DFT results

r2SCAN meta-GGA predicts that the La3Pt4Zn4(011) surface (Immm, #71) has a work function of 2.92 eV.